DFT results

According to PBE+U, Cs$_3$MgNi$_2$F$_9$ in P6$_3$/mmc has an E$_f$ of -2.90 eV atom⁻¹.

At the PBE level, ZnMn$_2$Si$_2$ in Pmma shows an E$_f$ of -0.20 eV atom⁻¹.